1. V2AlC in P63/mmc, Os on Al's site: r2SCAN local magnetic moment on Os 0 μ_B, trace of the relaxation volume tensor -0.1 Å³, nearest Os–V separation 2.72 Å, nearest Os–Al separation 2.80 Å